DFT results

When Ca2MgSb2 (P21/c) is calculated with r²SCAN+rVV10 shifted to the HSE06 gap, the refractive index n (λ → ∞) is 3.04, the ion-clamped dielectric constant is 9.25, the real refractive index (589 nm) is 3.85, the Δn (long-wavelength limit) is 0.039, the double refraction for 589 nm light is 0.055 and the optical absorption edge at 1 μm⁻¹ (direct transitions only) is 1.98 eV. When orthorhombic La5Ge2P2 (Cmce, No. 64) is calculated with r²SCAN+rVV10, the imaginary part of the interband dielectric function at 3 eV is 13 and the imaginary part of the interband dielectric function at 5 eV is 8.8.